DFT results

La<sub>6</sub>O<sub>8</sub>(O<sub>2</sub>) (space group #12) by HSE06 → theoretical energy gap 5.14 eV
LiMgGeS3 (space group P-31m) by r²SCAN+rVV10 → E<sub>form</sub> -1.16 eV atom⁻¹
MgHfZr<sub>4</sub>N<sub>6</sub> (space group #12) by r2SCAN → density 7.69 g cm⁻³, energy above the lowest-energy combination of other phases 22 meV atom⁻¹, E<sub>coh</sub> 6.81 eV atom⁻¹, N(E<sub>F</sub>) 0.22 per eV per atom
Hf<sub>2</sub>Zr<sub>3</sub>Nb<sub>3</sub>N<sub>8</sub> (space group #229) by r2SCAN → density 9.27 g cm⁻³, energy above the lowest-energy combination of other phases 111 meV atom⁻¹, E<sub>coh</sub> 7.08 eV atom⁻¹, N(E<sub>F</sub>) 0.33 per eV per atom